Calculated properties

## amorphous 50.4Al2O3–35.7ZrO2–9.3HfO2–4.7La2O3 (mol%)
r²SCAN+rVV10 results
remark: a learned potential made the glass
mass density ρm: 4.496 g/cc
E: 140 GPa
mean cationic coordination number ⟨CN⟩: 5.24
average bond length: 1.983 Å
E_form: -3.40 eV per atom

## amorphous Sb40Ge6Te54
r²SCAN with HSE06's shift results
remark: a learned potential made the glass
n (λ = 1550 nm): 4.830

## amorphous 55.4SnO2–31.6SiO2–13In2O3 (mol%)
r²SCAN+rVV10 results
remark: a learned potential made the glass
mass density ρm: 5.431 g/cc
E: 98.0 GPa
mean cationic coordination number ⟨CN⟩: 5.23
average bond length: 1.996 Å
E_form: -2.07 eV per atom

## amorphous 56.5GeO2–30.5SiO2–13B2O3 (mol%)
r²SCAN with HSE06's shift results
remark: a learned potential made the glass
computed band gap energy by the Tauc method: 5.75 eV
n (λ = 633 nm): 1.556

## amorphous Ga50In50 oxide
r²SCAN results
remark: a learned potential made the glass
DC dielectric constant: 14.0

## amorphous 51.5In2O3–39.4SnO2–9.1WO3 (mol%)
r²SCAN results
remark: a learned potential made the glass
DC dielectric constant: 16.5

## amorphous Ge29In14Se40Te17
r²SCAN+rVV10 results
remark: a learned potential made the glass
mass density ρm: 5.131 g/cc
E: 26.8 GPa
average coordination number Z: 3.12
average bond length: 2.616 Å
E_form: -0.235 eV per atom

## amorphous Al0.38Hf0.33Si0.29O1.362N0.299
r²SCAN+rVV10 results
remark: a learned potential made the glass
mass density ρm: 5.353 g/cc
E: 136 GPa
mean cationic coordination number ⟨CN⟩: 4.81
average bond length: 1.902 Å
E_form: -2.91 eV per atom